Simulation summary

PBEsol gives hexagonal LiO (P63/mmc) (-0.8% biaxial strain in the (0001) plane) a strain energy per atom of 1.073 meV/atom and a half-trace of the in-plane stress tensor (compression negative) of -1.920 GPa. MACE-MPA-0+D3(BJ) (machine-learned potential) predicts that RbK2LaBr6 (R3) (-1% biaxial strain in the (0001) plane) has a strain energy per atom of 0.486 meV/atom and a half-trace of the in-plane stress tensor (compression negative) of -0.177 GPa. PBEsol predicts that CoSrO₆Br (P312) (+0.5% uniaxial strain along [0001]) has a strain energy per atom of 0.120 meV/atom and a longitudinal stress in uniaxial tension (+) or compression (−) of 0.622 GPa. PET-OMAD-S+D3(BJ) (machine-learned potential) predicts that sulfur(VI) oxide (P2₁/c) (+3% biaxial strain in the (010) plane, other dimensions held) has a strain energy per atom of 1.335 meV/atom and a half-trace of the in-plane stress tensor (compression negative) of 0.453 GPa. MACE-MPA-0 (machine-learned potential) gives Al₂GaIn₂P₅ (I4̄m2) (+1.5% shear strain between [110] and [001]) a strain energy per atom of 0.811 meV/atom and a τ_shear of 0.753 GPa. PET-OMat-S (machine-learned potential) gives MgZnS2 (I-42d) (+3% uniaxial strain along [110]) a strain energy per atom of 3.865 meV/atom and a longitudinal stress in uniaxial tension (+) or compression (−) of 1.902 GPa. MS0 predicts that CaK₂IBr₃ (Cm) (+3% uniaxial strain along [010]) has a strain energy per atom of 2.867 meV/atom and a longitudinal stress in uniaxial tension (+) or compression (−) of 0.883 GPa. r2SCAN+D3(BJ) predicts that HgMg₃Te₄ (P4̄3m) (+3% uniaxial strain along [001]) has a strain energy per atom of 2.164 meV/atom and a longitudinal stress in uniaxial tension (+) or compression (−) of 0.740 GPa. r²SCAN predicts that wurtzite cadmium monosulfide (P6₃mc) (-2.25% uniaxial strain along [1-100]) has a strain energy per atom of 1.899 meV/atom and a longitudinal stress in uniaxial tension (+) or compression (−) of -1.032 GPa. r2SCAN+D4 predicts that Li2O (Pnma) (-1% uniaxial strain along [010]) has a strain energy per atom of 0.400 meV/atom and a longitudinal stress in uniaxial tension (+) or compression (−) of -1.727 GPa. r²SCAN predicts that ZnIn2Se4 (P-42m) (-1% biaxial strain in the (001) plane) has a strain energy per atom of 0.940 meV/atom and a half-trace of the in-plane stress tensor (compression negative) of -0.555 GPa. MACE-MPA-0 (machine-learned potential) predicts that B19 PtTi (Pmma) (+2% biaxial strain in the (001) plane, other dimensions held) has a strain energy per atom of 15.58 meV/atom and a half-trace of the in-plane stress tensor (compression negative) of 7.535 GPa. GFN1-xTB (tight binding) gives Sn₂Si₃Ge₅ (R3m) (+2.25% shear strain between [0001] and [1-100]) a strain energy per atom of 1.000 meV/atom and a τ_shear of 0.568 GPa. PBEsol gives AuScO₂ (R3̄m) (+3% biaxial strain in the (0001) plane, other dimensions held) a strain energy per atom of 19.70 meV/atom and a half-trace of the in-plane stress tensor (compression negative) of 7.505 GPa. Stillinger-Weber (force field) gives zinc-blende HgSe (F-43m) (+1% biaxial strain in the (110) plane) a strain energy per atom of 1.408 meV/atom and a half-trace of the in-plane stress tensor (compression negative) of 0.798 GPa. LDA gives Ir₃RuSr₈ (Pm3̄m) (+2% uniaxial strain along [111], other dimensions held) a strain energy per atom of 2.058 meV/atom and a longitudinal stress in uniaxial tension (+) or compression (−) of 1.129 GPa.